DFT results

wurtzite aluminum nitride, aluminum-site titanium neighboring hydrogen at an interstitial site (Ti_Al–H_i), charge -1, spin 1/2, about Cs symmetry, nucleus: Al with 4 N at 1.85 to 1.91 Å, 3.22 Å from the atom with the most spin | PBEsol on HSE06 geometries (remark: the isotropic part lacks core polarization) | ²⁷Al isotropic hyperfine coupling constant 11.0 MHz | ²⁷Al anisotropic hyperfine constant b (A∥ = a + 2b) 1.14 MHz